We ran RPBE on tetragonal YScAl2N4 (I-4m2) (remark: doubtful: it includes the strain energy of another functional's geometry) and found that its YSc3N4–YAl3N4 mixing energy (I4/mmm endmembers as reference) is 10.14 meV per atom.